formula, space group, case, functional, remark, result
CdMgO2, #160, +2.4% biaxial strain parallel to (0001), mBJ, -, theoretical band gap 2.45 eV
ZrPd6In, P4/mmm, -, DFT-HSE06, doubtful: it includes the strain energy of another functional's geometry, energy of formation -0.87 eV/atom
Li2ZrI6, R-3, -, PET-OMAD-S+D3(BJ) (machine-learned potential), -, bulk modulus 20 GPa
Zn4SeS2Te, #82, -1% biaxial strain parallel to (100), DFT-r2SCAN, -, volume 22.2 Å³/atom
CuSrAsF, #129, -, DFT-PBEsol, -, energy of formation -1.78 eV/atom
In3AlS6, #8, -, DFT-HSE06, -, volume 29.3 Å³/atom
MgSc3Ru2, P4/mmm, -, DFT-r2SCAN, -, phonon-limited resistivity at 300 K 12.0 μΩ cm
Sr3CaRuN4, P1, -, DFT-r2SCAN, -, density 4.822 g/cm³; mean distance to the nearest neighbour 2.180 Å; lattice constant a 6.435 Å; lattice constant b 6.806 Å; lattice constant c 8.557 Å; mean distance from Ca to its 4 nearest neighbours 2.425 Å
GaCuRhTi, #216, -2.4% biaxial strain parallel to (111), DFT-PBEsol, -, "density of states within about 0.2 eV of the Fermi level 0.782 states/eV per atom; mean Fermi velocity 2.814 10⁵ m/s; energy relative to the unstrained cell 15.35 meV/atom; mean in-plane stress, positive in tension -7.400 GPa"
NiCuSb2, P-3m1, -1% biaxial strain in the (11-20) plane, CHGNet 0.3.0 (machine-learned potential), without LO-TO splitting, top optical phonon 170 cm-1
Pd3Ag, R-3m, -, PBEsol+DMFT, -, largest lasting moment of a d shell in the paramagnet 0.095 μB; largest instantaneous moment of a d shell 0.682 μB; mass enhancement of the quasiparticles 1.192
ScPdPtZn, F-43m, -, DFT-r2SCAN, -, volume 15.8 Å³/atom
Mg2LaNbO6, I4/m, -, DFT-PBEsol, -, energy of formation -2.45 eV/atom
ScAgPdIn, F-43m, -, DFT-r2SCAN, -, density 8.516 g/cm³; mean distance to the nearest neighbour 2.872 Å; lattice constant a 6.632 Å; mean distance from the Ag site to its 12 nearest neighbours 3.020 Å
Pd5MnP, #123, -, DFT-r2SCAN, -, density of states within about 0.2 eV of the Fermi level 0.259 states/eV per atom; spin polarisation near the Fermi level 38.20 %; largest spin moment on one atom 4.348 μB
ZnSnSe2, #186, -, vdW-DF2, -, energy of formation -0.49 eV/atom